First-principles data

* NaLiZnTe$_2$ (P3m1, #156): PET-OMAD-S (machine-learned potential) volume 26 Å³ per atom
* MgPd2Zn (Pm-3m): r2SCAN+SOC volume 15 Å³ per atom
* francium potassium aluminum chloride Fr₂KAlCl₆ (Fm-3m, #225): GGA-PBEsol volume 30 Å³ per atom
* Co$_6$NiGe$_4$ (P3m1, #156): r2SCAN meta-GGA (remark: doubtful) volume 12 Å³ per atom
* V$_2$RhPd (P4/mmm, #123): PET-OMat-S (machine-learned potential) volume 14 Å³ per atom
* Mg$_2$LaTaO$_6$ (R$\bar{3}$, #148): r2SCAN meta-GGA volume 13 Å³ per atom
* FeCo$_2$B (Pnma, #62): MACE-MPA-0 (machine-learned potential) volume 10 Å³ per atom
* Rh6SnPb (C2/m), C2/m order: r2SCAN meta-GGA volume 15 Å³ per atom
* InAl5P6 (C222), -1.5% biaxial strain in the (001) plane: r2SCAN meta-GGA volume 21 Å³ per atom
* BaPd$_2$Ga (R$\bar{3}$m, #166), under biaxial strain of -1% in the (0001) plane: r2SCAN meta-GGA volume 23 Å³ per atom
* Sn4GeS4Se6 (P3m1): HSE06+D3 volume 25 Å³ per atom
* BiSbS$_4$ (P1, #1), ordered P1 structure with 60% unlike-atom pairs: r2SCAN+D3(BJ) volume 24 Å³ per atom
* V$_2$WSiGe$_5$ (P1, #1), -2.4% uniaxial strain parallel to [010]: HSE06 hybrid DFT volume 14 Å³ per atom
* YScNb$_3$C$_4$ (Cm, #8), under biaxial strain of +1.2% in the (001) plane: GGA-PBEsol volume 13 Å³ per atom
* double perovskite NaBa$_2$O$_6$I: MACE-MPA-0 (machine-learned potential) volume 15 Å³ per atom
* Gd3Si2 (P4/mbm): PET-OMat-S (machine-learned potential) volume 24 Å³ per atom
* Ba$_2$SnBi$_2$ (Ibam, #72): r2SCAN meta-GGA volume 43 Å³ per atom
* Nb$_2$SbO$_7$F (Cmmm, #65), under biaxial strain of -1.5% in the (001) plane: SevenNet-l3i5 (machine-learned potential) volume 12 Å³ per atom
* ZrSnO$_4$ (Pmmm, #47): r2SCAN meta-GGA volume 13 Å³ per atom
* Cd$_3$Mg$_2$Se$_4$Te (R3m, #160): r2SCAN meta-GGA volume 29 Å³ per atom
* Lu$_2$ScAlO$_6$ (C2/m, #12), +3% uniaxial strain parallel to [010]: MACE-MPA-0 (machine-learned potential) volume 11 Å³ per atom
* Zr$_6$CSn (R$\bar{3}$, #148): MS-B86bl volume 21 Å³ per atom
* VPtGa (Cmcm), -4.5% uniaxial strain along [010]: MACE-MPA-0 (machine-learned potential) volume 14 Å³ per atom
* HfZrIr$_6$B (F$\bar{4}$3m, #216), under biaxial strain of +3% in the (001) plane: GGA-PBEsol volume 15 Å³ per atom
* BaRu$_2$SiP (I4mm, #107): DFT-LDA volume 19 Å³ per atom
* Ti$_4$ZnRh (P4/nmm, #129): r2SCAN meta-GGA volume 16 Å³ per atom
* full-Heusler DyPd₂Pb: MACE-MPA-0 (machine-learned potential) volume 21 Å³ per atom
* TiW$_2$Se$_4$Te$_2$ (P3m1, #156): rVV10 volume 24 Å³ per atom
* Pb2HgSnS4 (R-3m): r2SCAN meta-GGA volume 25 Å³ per atom
* Hf$_3$O (R32, #155): MACE-MPA-0 (machine-learned potential) volume 17 Å³ per atom
* YZn$_2$Ga$_6$ (P6/mmm, #191): GGA-PBEsol volume 18 Å³ per atom
* AgF2H (R-3m), -1% biaxial strain in the (0001) plane: PET-OMat-S+D3(BJ) (machine-learned potential) volume 14 Å³ per atom